Simulation summary

- Ti3CrC4 [#65]: r2SCAN meta-GGA (remark: the magnetic order is undecided) net moment 0.22 μB/atom
- Be15SiB2C6 [#59]: r2SCAN meta-GGA net moment 0.00 μB/atom
- ZnIn2SiN4 [#33]: r2SCAN meta-GGA net moment 0.00 μB/atom
- Y2CoTi2N5 [#8]: r2SCAN meta-GGA (remark: the magnetic order is undecided) net moment 0.11 μB/atom
- MnPd [#14]: r2SCAN meta-GGA net moment 0.00 μB/atom
- Cu2Ta2Se5 [#164]: r2SCAN+rVV10 net moment 0.00 μB/atom
- BaZnTi2N4 [P3121]: r2SCAN meta-GGA net moment 0.00 μB/atom
- CaZnUO5 [#2]: r2SCAN meta-GGA net moment 0.00 μB/atom
- calcio-olivine (Ca2SiO4): r2SCAN meta-GGA net moment 0.00 μB/atom
- LaBiSnO6 [#33]: r2SCAN+rVV10 net moment 0.00 μB/atom
- Zn2Co3O8 [P63mc]: r2SCAN+U net moment 0.00 μB/atom
- Ti3Si [#86]: DFT (PBEsol) net moment 0.00 μB/atom